| Crystal | Symmetry | System | Method | Result |
|---|---|---|---|---|
| TaWC2 | P4/mmm | +3.6% biaxial strain in the (100) plane | DFT-PBE | electronic density of states near the Fermi level (within about 0.2 eV) 0.456 states/eV per atom; average electron speed at the Fermi level 7.318 10⁵ m/s; mean in-plane stress σ_∥ (positive = tensile) 20.95 GPa |
| B2 AlNi | Pm3̄m | ε_[110] = -2%, uniaxial | DFT-PBE | electronic density of states near the Fermi level (within about 0.2 eV) 0.424 states/eV per atom; average electron speed at the Fermi level 6.896 10⁵ m/s; strain energy 3.581 meV atom⁻¹; uniaxial stress σ (positive in tension) -4.297 GPa |
| SrZrPd4Ga4 | P4mm | -1.5% biaxial strain in the (001) plane | DFT-PBEsol | electronic density of states near the Fermi level (within about 0.2 eV) 0.539 states/eV per atom |
| CuCo₄Ru | C2/m | ε_[100] = +2.4%, uniaxial | DFT-PBE | electronic density of states near the Fermi level (within about 0.2 eV) 1.274 states/eV per atom; spin polarization around the Fermi energy -34.88 %; highest spin moment of any atom 1.565 μ_B; strain energy 5.664 meV atom⁻¹; uniaxial stress σ (positive in tension) 6.251 GPa |